Calculated properties

Crystal, Symmetry, Case, Theory, Remark, Bond angle O-Si-O [degrees]
alpha-quartz SiO2, P3221, "interstitial Si, charge +2, C1 symmetry, atom: the defect's Si, with 2 O as neighbours", r2SCAN, further local modes may be missing, 106